According to r2SCAN+rVV10, triclinic Br10CoEr6 (space group No. 2) (evaluated at temperature T = 300 K) has a median free path (heat carriers) of 26 nm, a median speed (heat carriers) of 1.5 km/s and a median lifetime (heat carriers) of 16 ps.